Simulation summary

compound & space group & system & functional & DOS near EF (about ±0.4 eV) [states/eV per atom] \\
\hline
TiNbC & R3m & Si substituting for C (site 2 of 2), 1 in 8 & r2SCAN+SOC & 0.613 \\